According to optB88-vdW, Mg3Ga (Pm-3m, No. 221) has a density of states N(E) averaged over approximately EF ± 0.2 eV of 0.389 states/eV per atom and a Fermi velocity averaged over the Fermi surface of 10.45 10⁵ m/s.
According to r2SCAN meta-GGA, LaTaNbIr2 (I-4m2, No. 119) has a density of states N(E) averaged over approximately EF ± 0.2 eV of 0.622 states/eV per atom.
At the HSE06 hybrid DFT level, Ti6O (P-31m, No. 162) (uniaxial strain ∥ [11-20]: +1%) shows a density of states N(E) averaged over approximately EF ± 0.2 eV of 0.454 states/eV per atom, an energy relative to the unstrained structure of 0.938 meV/atom and a σ (uniaxial, tension positive) of 2.011 GPa.
According to r2SCAN meta-GGA, ordered W0.5Mo1.5Nb (P4/mmm, No. 123) has a density of states N(E) averaged over approximately EF ± 0.2 eV of 0.485 states/eV per atom, a Drude ħω_p (rms average over x, y and z) of 7.306 eV, an unscreened plasma energy in the basal plane of 7.566 eV, a Drude plasma energy ħω_p along the c axis of 6.754 eV, a ⟨ρλ⟩ (orientational average) of 8.036 10⁻¹⁶ Ω m² and a basal-plane ρλ of 7.567 10⁻¹⁶ Ω m².
At the r2SCAN meta-GGA level, ordered Hf0.5Zr1.5Pd (P4mm, No. 99) (pressurized to 4 GPa) shows a density of states N(E) averaged over approximately EF ± 0.2 eV of 0.625 states/eV per atom.
According to r2SCAN-L, CaZn2Cu4 (I4/mmm, No. 139) has a density of states N(E) averaged over approximately EF ± 0.2 eV of 0.349 states/eV per atom.
At the HSE06 hybrid DFT level, Zr2Ag3Ge (Pmm2, No. 25) shows a density of states N(E) averaged over approximately EF ± 0.2 eV of 0.305 states/eV per atom.
According to DFT (PBEsol), Mn2CoGa (F-43m) (+1.2% biaxial strain in the (001) plane) (remark: doubtful) has a density of states N(E) averaged over approximately EF ± 0.2 eV of 0.303 states/eV per atom, a Fermi velocity averaged over the Fermi surface of 1.729 10⁵ m/s, a spin polarization around the Fermi energy of 77.92 %, a maximum local spin moment of 2.626 μB, an energy relative to the unstrained structure of 2.340 meV/atom and an average in-plane stress (tensile positive) of 2.765 GPa.
At the r2SCAN meta-GGA level, Ti5ZnAl4 (P4/mmm, No. 123) shows a density of states N(E) averaged over approximately EF ± 0.2 eV of 0.861 states/eV per atom.
At the DFT (PBEsol) level, Ca2RhCuGa (Imm2, No. 44) (pressurized to 2 GPa) shows a density of states N(E) averaged over approximately EF ± 0.2 eV of 0.512 states/eV per atom.
At the r2SCAN meta-GGA level, HfMoGa (Imma) shows a density of states N(E) averaged over approximately EF ± 0.2 eV of 0.648 states/eV per atom, a Drude ħω_p (rms average over x, y and z) of 4.344 eV and a ⟨ρλ⟩ (orientational average) of 12.54 10⁻¹⁶ Ω m².
According to optB88-vdW, CaYB4 (P6/mmm, No. 191) has a density of states N(E) averaged over approximately EF ± 0.2 eV of 0.263 states/eV per atom.
According to DFT (PBEsol), La2NiSb (Amm2) has a density of states N(E) averaged over approximately EF ± 0.2 eV of 1.032 states/eV per atom, a Fermi velocity averaged over the Fermi surface of 1.991 10⁵ m/s, a G_Hill of 24.07 GPa, a Hill-averaged Young's modulus of 63.70 GPa, a Poisson's ratio (Voigt–Reuss–Hill average) of 0.323 and a longitudinal acoustic velocity (polycrystalline average) of 3.572 km/s.
According to DFT-LDA, Li2PdSb (F-43m) has a density of states N(E) averaged over approximately EF ± 0.2 eV of 0.299 states/eV per atom and a Fermi velocity averaged over the Fermi surface of 8.313 10⁵ m/s.
At the DFT (PBEsol) level, Ti2MoC (C2/m, No. 12) shows a density of states N(E) averaged over approximately EF ± 0.2 eV of 0.721 states/eV per atom, a Fermi velocity averaged over the Fermi surface of 3.246 10⁵ m/s, a G_Hill of 38.43 GPa, a Hill-averaged Young's modulus of 108.3 GPa, a Drude ħω_p (rms average over x, y and z) of 4.741 eV and a ⟨ρλ⟩ (orientational average) of 9.554 10⁻¹⁶ Ω m².
According to WC, ditungsten nitride (P6_3/mmc, No. 194) has a density of states N(E) averaged over approximately EF ± 0.2 eV of 0.632 states/eV per atom.
At the DFT (PBEsol) level, Ti3VIn2 (P4/mmm, No. 123) (pressurized to 10 GPa) shows a density of states N(E) averaged over approximately EF ± 0.2 eV of 0.678 states/eV per atom.
According to HSE06 hybrid DFT, Ga5PN2Sb2 (R3m) has a density of states N(E) averaged over approximately EF ± 0.2 eV of 0.144 states/eV per atom.
At the HISS level, Cu3ZnAl2 (P4/mmm, No. 123) shows a density of states N(E) averaged over approximately EF ± 0.2 eV of 0.157 states/eV per atom.
At the DFT-LDA level, BaAuNiGa (R3m, No. 160) shows a density of states N(E) averaged over approximately EF ± 0.2 eV of 0.745 states/eV per atom and a Fermi velocity averaged over the Fermi surface of 3.893 10⁵ m/s.
According to DFT-LDA, HfPdCuGa2 (I-4m2, No. 119) has a density of states N(E) averaged over approximately EF ± 0.2 eV of 0.665 states/eV per atom.
At the HSE06 hybrid DFT level, RhZnSn (F-43m) shows a density of states N(E) averaged over approximately EF ± 0.2 eV of 0.407 states/eV per atom, a Fermi velocity averaged over the Fermi surface of 10.53 10⁵ m/s, a G_Hill of 25.81 GPa, a Hill-averaged Young's modulus of 72.23 GPa, a C11 of 149.5 GPa and a C12 of 104.8 GPa.
At the rev-vdW-DF2 level, AlB3P2As2 (P3m1, No. 156) shows a density of states N(E) averaged over approximately EF ± 0.2 eV of 0.184 states/eV per atom.
According to r2SCAN meta-GGA, YSbSe (I4/mmm, No. 139) has a density of states N(E) averaged over approximately EF ± 0.2 eV of 0.054 states/eV per atom, a G_Hill of 39.69 GPa, a Hill-averaged Young's modulus of 100.9 GPa, a C11 of 139.3 GPa, a C12 of 69.27 GPa and a C13 of 26.38 GPa.
According to HSE06 hybrid DFT, W6PtAg (Pm-3, No. 200) has a density of states N(E) averaged over approximately EF ± 0.2 eV of 0.667 states/eV per atom.
According to HSE12s, WTi5 (C2/m) has a density of states N(E) averaged over approximately EF ± 0.2 eV of 0.728 states/eV per atom.
At the DFT-LDA level, CSi3 (P-6m2, No. 187) ((0001) in-plane biaxial strain of +0.75%) shows a density of states N(E) averaged over approximately EF ± 0.2 eV of 0.149 states/eV per atom.
At the r2SCAN meta-GGA level, T′-La2CuO4 (I4/mmm) (+2% biaxial strain in the (001) plane) shows a density of states N(E) averaged over approximately EF ± 0.2 eV of 0.115 states/eV per atom, an energy relative to the unstrained structure of 11.34 meV/atom and an average in-plane stress (tensile positive) of 6.163 GPa.
According to GFN1-xTB (tight binding), ordered Sn0.5Ge2.5C (Cmm2, No. 35) (pressurized to 6 GPa) (remark: doubtful: it relaxed to a cell whose proportions differ from the given one's by over 8%) has a density of states N(E) averaged over approximately EF ± 0.2 eV of 0.205 states/eV per atom.
According to MS0, orthorhombic copper germanide ((001) in-plane biaxial strain of -0.75%) has a density of states N(E) averaged over approximately EF ± 0.2 eV of 0.273 states/eV per atom.
At the vdW-DF-cx level, YRhNi (Imma, No. 74) shows a density of states N(E) averaged over approximately EF ± 0.2 eV of 0.874 states/eV per atom.
At the HSE06 hybrid DFT level, VW (Fd-3m, No. 227) ((111) in-plane biaxial strain of +0.75%) shows a density of states N(E) averaged over approximately EF ± 0.2 eV of 0.718 states/eV per atom, a Fermi velocity averaged over the Fermi surface of 6.263 10⁵ m/s, an energy relative to the unstrained structure of -1.218 meV/atom and an average in-plane stress (tensile positive) of -0.423 GPa.